Ti3PtS8 in P-3m1, on the lattice of Hf3PtS8; r2SCAN+D3(BJ); computed band gap 0.46 eV
triclinic Au2AlGaSSe3 in #1; PBEsol; formation energy -0.44 eV per atom